DFT results

According to RPBE//rev-vdW-DF2, NH3 on (CH3)3CN/Mo(110) at a precoverage of 2.9 (CH3)3CN/nm² (periodic surface cell of 1.75 square nanometres) (remark: the same calculation in rev-vdW-DF2 missed its lab check on clean surfaces; the clean surface's cell may differ in width) has an E_ads − E_ads(clean surface), positive if weaker of 0.55 eV. At the RPBE//rev-vdW-DF2 level, the CH3O adsorbate on Ru(0001) precovered with ethylcyclopentadienyl at an areal density of 1.3 nm⁻² (periodic surface cell of 1.59 square nanometres) (remark: the same calculation in rev-vdW-DF2 missed its lab check on clean surfaces; the clean surface's cell may differ in width) shows an E_ads − E_ads(clean surface), positive if weaker of 0.26 eV. At the r2SCAN+rVV10//rev-vdW-DF2 level, H2 on Rh(111) with 9.9 preadsorbed O atoms per nm² (periodic surface cell of 1.01 square nanometres) (remark: the same calculation in rev-vdW-DF2 missed its lab check on clean surfaces; it may split as it lands; the search may have missed a lower arrangement of the layer; the slab's lower magnetic state isn't used; it binds differently on the clean surface) shows an E_ads − E_ads(clean surface), positive if weaker of 0.57 eV. At the optB88-vdW//rev-vdW-DF2 level, NH3 adsorbed on Ir(111) precovered with 1.9 (MeCp) per nm² (1.61 nm² cell) (remark: the same calculation in rev-vdW-DF2 missed its lab check on clean surfaces; the clean surface's cell may differ in width) shows an E_ads − E_ads(clean surface), positive if weaker of 0.47 eV.